DFT results

We ran r²SCAN+rVV10 on a Pca2_1 ZrO₂ (111) slab in vacuum (5 cation layers) (c as polar axis, positive polar surface decorated with Cl⁻ and negative one with H⁺, areal density 1 per 46 Å² each) (remark: not checked against measurements) and found that its mean bond length of Cl bound to 2 cations (at the polarization's positive face) is 2.70 Å, its mean Bader charge of Cl bound to 2 cations (at the polarization's positive face) is -0.70 e, its mean bond length of O bound to 2 cations (at the polarization's positive face) is 2.01 Å, its mean Bader charge of O bound to 2 cations (at the polarization's positive face) is -1.26 e, its mean bond length of O bound to 3 cations (at the polarization's positive face) is 2.18 Å and its mean Bader charge of O bound to 3 cations (at the polarization's positive face) is -1.32 e.